compound; system; theory; remark; result
amorphous HfO2 with 6.7 OH per 100 Å² of surface; "tetrakis(dimethylamido)hafnium adsorbed on a full inhibitor layer of trichloro(propyl)silane (bound by Si(nPr)Cl3 + H* → SiC3H7Cl2* + HCl; 2.5 per nm²), less one molecule per cell,, 1.19 nm² cell, gas at 10 Pa"; transition-state theory on ωB97M-V//r²SCAN+rVV10; "not checked against measurements; one patch of a glass that a learned potential made; with estimated vibrations"; log10 of the equilibrium fractional coverage by the intact molecule, ignoring reactions (250 °C) -5.3
a-Si3N4 with 4.3 NH2/nm² and 4.3 NH/nm²; "tricarbonyl(trimethylenemethane)ruthenium adsorbed on a full inhibitor layer of CF3COOH (bound by CF3COOH + NH2* → C2O2F3* + NH3; 3.4 per nm²), less one molecule per cell,, 1.16 nm² cell, gas at 10 Pa"; transition-state theory on ωB97M-V//r²SCAN+rVV10; "not checked against measurements; one patch of a glass that a learned potential made; the slab has a lower form; with estimated vibrations"; log10 of the equilibrium fractional coverage by the intact molecule, ignoring reactions (250 °C) -6.9
bare W(110); "tetrakis(dimethylamido)hafnium adsorbed on a full inhibitor layer of 1-hexyne (bound by BuCCH → C6H9* + ½ H2; 5.4 per nm²), 1.48 nm² cell, gas at 10 Pa"; transition-state theory on rev-vdW-DF2//r²SCAN+rVV10; "not checked against measurements; with estimated vibrations"; log10 of the equilibrium fractional coverage by the intact molecule, ignoring reactions (250 °C) -10.8
clean (0001) surface of ruthenium; hexamethyldisilazane adsorbed, 1.01 nm² cell, gas at 10 Pa; transition-state theory on rev-vdW-DF2//r²SCAN+rVV10; this method missed its lab check on desorption; log10 of the equilibrium fractional coverage by the intact molecule, ignoring reactions (250 °C) -6.2
amorphous SiO2 with 4.1 OH per 100 Å² of surface; "MoCl5 adsorbed on a full inhibitor layer of butylphosphonic acid (bound by BuPO3H2 + OH* → PC4H10O3* + H2O; 3.4 per nm²), 1.45 nm² cell, gas at 10 Pa"; transition-state theory on r²SCAN+rVV10; "not checked against measurements; one patch of a glass that a learned potential made; the slab has a lower form; with estimated vibrations"; log10 of the equilibrium fractional coverage by the intact molecule, ignoring reactions (400 °C) -8.4
amorphous Al2O3 with 7.2 OH per 100 Å² of surface; "tetrakis(dimethylamido)hafnium adsorbed on a full inhibitor layer of acetic acid (bound by AcOH + OH* → C2H3O2* + H2O; 5.4 per nm²), less one molecule per cell,, 1.11 nm² cell, gas at 10 Pa"; transition-state theory on rev-vdW-DF2//r²SCAN+rVV10; "not checked against measurements; one patch of a glass that a learned potential made; the reference layer relaxed to a lower form; the slab has a lower form; with estimated vibrations"; log10 of the equilibrium fractional coverage by the intact molecule, ignoring reactions (250 °C) -11.2